Computed values

- bare copper(111), (1-ethyl-1,4-cyclohexadiene)(ethylbenzene)ruthenium adsorbed on a full inhibitor layer of butanethiol (bound by BuSH → C4H9S* + ½ H2; 6.1 per nm²), less one molecule per cell,, in-plane cell area 1.48 nm², pressure of the gas 10 Pa: transition-state theory on rev-vdW-DF2//r2SCAN+rVV10 (remark: not checked against measurements; with estimated vibrations) log10 of the equilibrium fractional coverage by the intact molecule, ignoring reactions (250 °C) -10.3
- β-Si3N4(0001) with 6.0 Si-H and 6.0 NH per nm², reaction Si-H* + HfCp(NMe2)3 → Si-Hf(C5H5)(NMe2)2* + HNMe2 (HfCp(NMe2)3 = (cyclopentadienyl)tris(dimethylamido)hafnium), 1.50 nm² cell, gas at 10 Pa: transition-state theory on rev-vdW-DF2//r2SCAN+rVV10 (remark: this method missed its lab check on sticking probabilities; a lower path may exist; with estimated vibrations) log10 of the rate constant of the reaction from the adsorbed state in s⁻¹ (250 °C) -9.4
- bare (100) face of TiN, (1,3-cyclohexadiene)(p-cymene)ruthenium adsorbed on a full inhibitor layer of aniline (bound by aniline → C6H6N* + ½ H2; 4.5 per nm²), slab cell with a surface area of 1.78 nm²: r2SCAN+rVV10 shortest distance from the molecule's C to an inhibitor's H 2.47 Å, height of the precursor's Ru above the undisturbed layer's top heavy atom 3.8 Å, net Bader charge of the adsorbed molecule 0.00 e
- bare molybdenum(110), reaction CHO2* + H2 → HCOOH + H* at a full inhibitor layer of HCOOH (bound by HCOOH → CHO2* + ½ H2; 7.2 per nm²), in-plane cell area 1.54 nm², pressure of the gas 10 Pa: transition-state theory on r2SCAN+rVV10 (remark: this method missed its lab check on layers' densities and losses) Arrhenius activation energy of desorption of the gaseous product (250 °C) 1.20 eV, log10 of the prefactor of desorption of the gaseous product in s⁻¹ (250 °C) 17.0, log10 of the rate constant of desorption of the gaseous product in s⁻¹ (250 °C) 5.5
- bare Ru(0001), reaction CH3O3S* + H2O → MeSO3H + OH* at a full inhibitor layer of methanesulfonic acid (bound by MeSO3H → CH3SO3* + ½ H2; 5.7 per nm²), 1.57 nm² cell: rev-vdW-DF2//r2SCAN+rVV10 (remark: r2SCAN+rVV10 missed its lab check on layers' densities and losses; the reference surface relaxed to a lower form; the top comes before the co-reactant splits) activation barrier (from the adsorbed state) 2.66 eV, transition-state energy (relative to the separated reactants) 2.18 eV
- Si(100)-(2×1), with one H on each dimer atom, reaction Ru(acac)2(CO)2 → RuC12H14O6* (in which the surface's Si-Si bond parts; Ru(acac)2(CO)2 = bis(acetylacetonato)dicarbonylruthenium), 2.36 nm² cell, gas at 10 Pa: transition-state theory on optB88-vdW//r2SCAN+rVV10 (remark: r2SCAN+rVV10 missed its lab check on sticking probabilities; with estimated vibrations) log10 of the net rate per site in s⁻¹, ignoring competing reactions (150 °C) -18.9, log10 of the net rate per site in s⁻¹, ignoring competing reactions (250 °C) -15.7, log10 of the net rate per site in s⁻¹, ignoring competing reactions (350 °C) -13.5, log10 of the net rate per site in s⁻¹, ignoring competing reactions (450 °C) -12.2
- amorphous HfO2 surface with an OH density of 6.7 nm⁻², (cyclopentadienyl)tris(dimethylamido)hafnium adsorbed on a full inhibitor layer of 1,2,4-triazole (bound by triazole + OH* → C2H2N3* + H2O; 4.2 per nm²), in-plane cell area 1.19 nm², pressure of the gas 10 Pa: transition-state theory on rev-vdW-DF2//r2SCAN+rVV10 (remark: not checked against measurements; one patch of a glass that a learned potential made; with estimated vibrations) log10 of the equilibrium fractional coverage by the intact molecule, ignoring reactions (250 °C) -13.0
- bare cobalt(0001), reaction CCTBA → Co2(CO)5(C6H10)* + CO* (CCTBA = dicobalt hexacarbonyl tert-butylacetylene), slab cell with a surface area of 1.47 nm²: optB88-vdW//r2SCAN+rVV10 (remark: r2SCAN+rVV10 missed its lab check on barriers; from a constrained structure, not a true saddle) activation barrier (from the adsorbed state) 0.29 eV, transition-state energy (relative to the separated reactants) -3.72 eV
- bare tungsten(110), reaction [C5H4N]* + Ru(tmm)(CO)3 → [C5H4N]Ru(tmm)(CO)2* + CO (Ru(tmm)(CO)3 = tricarbonyl(trimethylenemethane)ruthenium) at a full inhibitor layer of pyridine (bound by pyridine → C5H4N* + ½ H2; 4.7 per nm²), less one molecule per cell,, in-plane cell area 1.48 nm², pressure of the gas 10 Pa: transition-state theory on optB88-vdW//r2SCAN+rVV10 (remark: not checked against measurements; a structure isn't fully relaxed; an upper limit; from a constrained structure, not a true saddle; the true top may be higher; with estimated vibrations) log10 of the rate constant of the reaction from the adsorbed state in s⁻¹ (250 °C) -0.4
- bare Ru(0001) versus hydroxylated hexagonal La2O3(0001), with 10.0 OH per nm², initial uptake of bis(ethylcyclopentadienyl)ruthenium with no inhibitor, precursor supplied at 10 Pa: transition-state theory on rev-vdW-DF2//r2SCAN+rVV10 (no better than guessing on published processes) (remark: this method missed its lab check on sticking probabilities; first steps on ideal surfaces, not a film's selectivity; the slab has a lower form; this approach missed its lab check on selectivity; uptake on Ru(0001) may be too high) log10 of the uptake rate on Ru(0001) over that on La2O3 (150 °C) 22.5, log10 of the uptake rate on Ru(0001) over that on La2O3 (250 °C) 19.3, log10 of the uptake rate on Ru(0001) over that on La2O3 (350 °C) 17.0
- amorphous SiO2 surface with an OH density of 4.1 nm⁻², reaction [C8H17O3P]H* + HfCl4 → [C8H17O3P]HfCl3* + HCl at a full inhibitor layer of octylphosphonic acid (bound by OctPO3H2 + OH* → PC8H18O3* + H2O; 4.1 per nm²), less one molecule per cell,, slab cell with a surface area of 1.45 nm²: rev-vdW-DF2//r2SCAN+rVV10 (remark: not checked against measurements; a higher saddle may lie on the way; from a constrained structure, not a true saddle; one patch of a glass that a learned potential made; the products lie above the transition state; the reference layer relaxed to a lower form; the slab has a lower form) transition-state energy (relative to the separated reactants) -0.14 eV
- amorphous WO3 with 4.1 OH per nm² (a model of tungsten's native oxide), carrying the product of MoF6 → MoF5* + F*, reaction MoF5* + H2 → MoHF4* + HF, 1.46 nm² cell: r2SCAN+rVV10 (remark: an unconfirmed saddle; one patch of a glass that a learned potential made; the precursor's own reaction is doubtful) Bader charge of the reacting Mo atom at the transition state 2.93 e, Bader charge of the reacting F atom at the transition state -0.62 e
- model of the native oxide film on cobalt, wurtzite CoO(0001) with bridging OH at a surface density of 5.7 nm⁻², H2 adsorbed on a full inhibitor layer of 3-hexyne (bound by hexyne + H* → C6H11*; 2.8 per nm²), in-plane cell area 1.40 nm², pressure of the gas 10 Pa: transition-state theory on optB88-vdW//r2SCAN+rVV10 (remark: r2SCAN+rVV10 missed its lab check on layers' densities and losses; this method nearly closes the oxide's gap) log10 of the equilibrium fractional coverage by the intact molecule, ignoring reactions (250 °C) -6.0
- bare cubic-phase TaN(100) with a distortion, reaction pyridine → C5H4N* + H* (by C-H scission, on the surface's metal atoms), slab cell with a surface area of 1.54 nm²: r2SCAN+rVV10 (remark: a structure isn't fully relaxed; the ideal slab's distortion is peculiar to this cell) C-H distance at the transition state (a bond that the reaction breaks) 1.47 Å, lower bound on the transition state's imaginary frequency 591 cm-1, zero-point correction to the transition-state energy (relative to the separated reactants) -0.14 eV
- O-MoO2Br*-bearing amorphous MoO3 surface (4.1 OH per nm², representing native MoOx) formed by O-H* + MoO2Br2 → O-MoO2Br* + HBr, reaction MoO2Br* + H2 → (MoO2Br·H2)* (with its H-H bond parted), in-plane cell area 1.46 nm², pressure of the gas 10 Pa: transition-state theory on optB88-vdW//r2SCAN+rVV10 (remark: not checked against measurements; a structure isn't fully relaxed; one patch of a glass that a learned potential made; the path was followed in a higher electronic state; the precursor's own reaction is doubtful; with estimated vibrations) log10 of the rate constant of the reaction from the adsorbed state in s⁻¹ (250 °C) -7.1
- Mo(cht)(CO)3-dosed a-Ta2O5, 4.7 OH/nm², i.e. Mo(cht)(CO)3 → Mo(cht)(CO)2* + CO, reaction Mo(cht)(CO)2* + H2 → MoH(CO)2(cht·H)* (with further changes of bonds), in-plane cell area 1.27 nm², pressure of the gas 10 Pa: transition-state theory on rev-vdW-DF2//r2SCAN+rVV10 (remark: not checked against measurements; a higher saddle may lie on the way; one patch of a glass that a learned potential made; other bonds change too; the slab has a lower form) log10 of the rate constant of the reaction from the adsorbed state in s⁻¹ (250 °C) -3.9